| Compound | Case | Theory | Remark | lg θeq for molecular adsorption at 250 °C, with no reactions considered |
|---|---|---|---|---|
| amorphous HfO2 surface with 6.7 F atoms per nm² | tricarbonyl(trimethylenemethane)ruthenium adsorbed on a full inhibitor layer of butanethiol (bound by BuSH + F* → C4H9S* + HF; 4.2 per nm²), less one molecule per cell,, 1.19 nm² supercell, gas pressure 10 Pa | transition-state theory on HSE06-D3(BJ)//r2SCAN+rVV10 | not checked against measurements; one patch of a glass that a learned potential made; the slab has a lower form; with estimated vibrations | -7.1 |